Simulation summary

GGA-PBEsol predicts that adsorbed atomic B on the (111) surface of Cu in Fm-3m (unreconstructed, with the B step (close-packed, with a triangular microfacet), on the vicinal (332) surface with terraces 11.7 Å wide, one B per 7.6 Å of step, with B at the step, in an fcc hollow, bonded to 1 Cu of the terrace and 2 Cu of the step's edge) (remark: not checked against measurements; on a coarse k-mesh; may be a saddle) has an E − E(most stable step site) of 0.97 eV.
GGA-PBEsol predicts that the Br adatom on the (0001) surface of Ru in P6$_3$/mmc, No. 194 (unreconstructed, with the A step (close-packed, with a square microfacet), on the vicinal (01-19) surface with terraces 10.5 Å wide on average, between A and B steps in turn, one Br per 8.1 Å of step, with Br at the step, in an fcc hollow, bonded to 1 Ru of the step's foot and 2 Ru of the terrace) (remark: not checked against measurements; on a coarse k-mesh; may be a saddle) has an E − E(most stable step site) of 0.33 eV.
GGA-PBEsol predicts that adsorbed atomic H on the (110) surface of NiAl in Pm-3m (unreconstructed, with the step along [1-11], on the vicinal (5 4 -1) surface with terraces 10.5 Å wide, one H per 9.9 Å of step, with H at the step, bonded to 1 Ni of the step's edge and 1 Ni of the step's foot) (remark: not checked against measurements; on a coarse k-mesh; may be a saddle) has an E − E(most stable step site) of 0.12 eV.